r2SCAN run on amorphous In-Zn-O with In:Zn = 1:2, Zn atom (neighbours O at 1.87, 1.91 and 1.93 Å; nearest metal Zn at 2.79 Å; 2.8 Å from the defect) at an O vacancy (charge +2; the missing O was bonded to 4 Zn; nearest metals Zn at 2.0 Å, Zn at 2.4 Å, Zn at 2.8 Å, Zn at 2.8 Å and Zn at 3.1 Å) (remark: such values missed their lab check; a learned potential made the glass; includes a lasting rearrangement of the glass) finished: quadrupole coupling C_Q of ⁶⁷Zn = 53.5 MHz, field-gradient asymmetry η = 0.05
r2SCAN run on amorphous Ga-Zn-O with Ga:Zn = 1:2, Zn atom (bonded to 4 O at 1.97 to 2.14 Å), no defects, quench #6 (remark: such values missed their lab check; a learned potential made the glass) finished: quadrupole coupling C_Q of ⁶⁷Zn = 23.6 MHz, field-gradient asymmetry η = 0.33
LAK on r²SCAN geometries run on amorphous In-Zn-O with In:Zn = 1:1, Zn atom (bonded to 4 O; 3.71 Å from the defect) at interstitial H (charge +1; as a hydroxyl; nearest metals In at 2.6 Å, In at 2.7 Å, In at 2.7 Å, In at 2.8 Å and In at 2.9 Å) (remark: such values missed their lab check; a learned potential made the glass) finished: quadrupole coupling C_Q of ⁶⁷Zn = 15.6 MHz
HSE06 on r²SCAN geometries run on amorphous indium gallium zinc oxide with an atomic ratio of In:Ga:Zn = 2:1:3, Zn atom (bonded to 5 O at 1.95 to 2.14 Å), no defects, quench #6 (remark: such values missed their lab check; a learned potential made the glass) finished: quadrupole coupling C_Q of ⁶⁷Zn = 10.2 MHz
HSE06 on r²SCAN geometries run on amorphous In-Zn-O with In:Zn = 2:1, Zn atom (bonded to 4 O; 3.94 Å from the defect) at an O vacancy holding one H (charge +1; as H on metal; the missing O was bonded to 2 In and 1 Zn; nearest metals Zn at 1.8 Å, In at 2.1 Å, In at 2.6 Å, In at 3.7 Å and Zn at 3.8 Å) (remark: such values missed their lab check; a learned potential made the glass; includes a lasting rearrangement of the glass) finished: quadrupole coupling C_Q of ⁶⁷Zn = 33.8 MHz
LAK on r²SCAN geometries run on amorphous Ga-Zn-O with Ga:Zn = 1:5, Zn atom (bonded to 3 O and 1 H; to 4 O without the defect; 1.79 Å from the defect) at an O vacancy holding one H (charge +1; as H on metal; the missing O was bonded to 5 Zn; nearest metals Zn at 1.9 Å, Zn at 2.3 Å, Zn at 2.3 Å, Zn at 2.4 Å and Zn at 2.7 Å) (remark: such values missed their lab check; a learned potential made the glass) finished: quadrupole coupling C_Q of ⁶⁷Zn = 26.0 MHz
r2SCAN run on amorphous In-Zn oxide (In:Zn = 1:5), Zn atom (neighbours O at 1.94, 1.97 and 2.09 Å; H at 1.66 Å; nearest metal Zn at 2.46 Å; 1.66 Å from the defect) at interstitial H (charge -1; as H on metal; nearest metals Zn at 1.7 Å, Zn at 1.7 Å, Zn at 2.6 Å, In at 2.6 Å and In at 3.3 Å) (remark: such values missed their lab check; a learned potential made the glass; usually not the lowest form at this charge) finished: quadrupole coupling C_Q of ⁶⁷Zn = 21.7 MHz, field-gradient asymmetry η = 0.57
r2SCAN run on amorphous indium gallium zinc oxide with an atomic ratio of In:Ga:Zn = 3:2:1, Zn atom (bonded to 4 O; 4.00 Å from the defect) at an O vacancy holding one H (charge +1; as H on metal; the missing O was bonded to 2 In, 1 Ga and 1 Zn; nearest metals Ga at 1.8 Å, Zn at 2.1 Å, In at 2.2 Å, In at 2.5 Å and In at 3.4 Å) (remark: such values missed their lab check; a learned potential made the glass) finished: quadrupole coupling C_Q of ⁶⁷Zn = 21.8 MHz, field-gradient asymmetry η = 0.17